Simulation summary

PBEsol (partly with r2SCAN force constants) + T-matrix and Boltzmann transport run on 3C-carborundum, cadmium substitutional on silicon, q = -2, n_def = 1 × 10²⁰ cm⁻³, no scattering by free carriers (remark: the same calculation in r2SCAN missed its lab check on dopants that give free carriers; the defect's scattering is probably a little low; may not be converged in the phonon mesh; from a small supercell, whose images affect the defect strongly) finished: lattice thermal conductivity reduction at room temperature = 61 %, 300 K thermal resistivity rise due to defects = 3.2 m K/kW